First-principles data

formula	case	theory	remark	quadrupole coupling C_Q of ¹⁷O [MHz]
underdense amorphous InGaZnO4 of density 5.24 g/cm³	O atom (bonded to 2 In, 1 Ga and 1 Zn; 3.28 Å from the defect) at an O vacancy holding one H (charge +1; as H on metal; the missing O was bonded to 2 In and 1 Ga; nearest metals In at 2.0 Å, Ga at 2.0 Å, In at 2.1 Å, Ga at 3.0 Å and In at 3.5 Å)	HSE06 on r2SCAN geometries	such values missed their lab check; a learned potential made the glass	-2.15